Computed values

- monoclinic ordered Fe2As0.5P0.5 (space group P21/m), NSP calculation: r²SCAN (remark: doubtful: it includes the strain energy of another functional's geometry) total energy with respect to the ferromagnetically initialised solution 403.9 meV per Fe atom
- trigonal CuZn2O3 (space group P3m1): GGA-PBEsol N(E) within ~0.4 eV of E_F 0.445 states/eV per atom